First-principles data

Nb2W5 [R-3m], (0001) surface, 6.4 Å film / r2SCAN+SOC / density of electronic states g(E) within roughly 0.2 eV on either side of the Fermi level: 0.997 states/eV per atom
HfSi2 [C2/c], In substituting for Hf, 1 in 10 / MS-PBEl (remark: doubtful: it includes the strain energy of another functional's geometry) / substitution energy E_sub: 4.9 eV
WRh8 [I4/mmm], (100) surface, 8.1 Å film / r2SCAN meta-GGA / average nearest-neighbor distance: 2.588 Å / film thickness measured between the outermost atomic centers: 6.575 Å / smallest interatomic separation: 2.544 Å
(101)-oriented tetragonal SnGeSe4 surface [P-42c], 15.1 Å thin film / HSE06 hybrid DFT / EA: 4.6 eV
rhombohedral Sr3ZnN [R-3m], Ni substitutional on Zn, 1 out of 7 / r2SCAN+rVV10 / substitution energy E_sub: 1.3 eV
In5GaAs4Sb2 [Pmm2] / optPBE-vdW / computed energy of the lowest unoccupied state relative to the highest occupied state: 0.000 eV
TiPdZn2 [F-43m], (110) surface, 6.5 Å film / DFT (PBEsol) / density of electronic states g(E) within roughly 0.2 eV on either side of the Fermi level: 0.895 states/eV per atom
trigonal Fe2Ga2S5 [P-3m1] / OFR2 (remark: not the ground state) / density of electronic states g(E) within roughly 0.2 eV on either side of the Fermi level: 0.560 states/eV per atom / spin polarisation near the Fermi level: -63.10 % / maximum local spin moment: 3.387 Bohr magnetons
Ca2Zn3GaGe4 [C222], Si substituting for Ge (site 1 of 3), 1 in 12 / r2SCAN meta-GGA / density of electronic states g(E) within roughly 0.4 eV on either side of the Fermi level: 0.196 states/eV per atom
tetragonal Zr4NiSn [P4/mcc], Cd substitutional on Sn, 1 out of 4 / MACE-MPA-0 (machine-learned potential) / substitution energy E_sub: 1.2 eV
tetragonal GaAl2AsSb2 [I-4m2], Si substitutional on Ga, 1 out of 5 / SCAN+rVV10 (remark: doubtful: it includes the strain energy of another functional's geometry) / substitution energy E_sub: 1.6 eV
rhombohedral Sn2SSe [R3m] / DFT-LDA / computed largest gap near EF: 0.274 eV / computed energy of the lowest unoccupied state relative to the highest occupied state: 0.274 eV
LuPO4 [I41/a], (001) surface, 8.2 Å film / HSE06 hybrid DFT / computed direct band gap: 6.629 eV; vs observed: bulk LuPO4 (I41/amd): band gap 8.27 eV (approximate value)
cubic NbFe2In [Fm-3m], neutral In antisite on the Nb site, 32-atom supercell / DFT-LDA / density of electronic states g(E) within roughly 0.4 eV on either side of the Fermi level: 0.907 states/eV per atom
orthorhombic Al5Sb3Te3 [Pmm2], neutral Sb vacancy (site 2 of 2), 44-atom supercell / HSE06 hybrid DFT / computed largest gap near EF: 0.743 eV / computed energy of the lowest unoccupied state relative to the highest occupied state: 0.743 eV / total spin magnetic moment of the cell: 1 Bohr magnetons / maximum local spin moment: 0.137 Bohr magnetons
Al2CO [I-42d], F substituting for O, 1 in 8 / SevenNet-0 (machine-learned potential) / substitution energy E_sub: 1.3 eV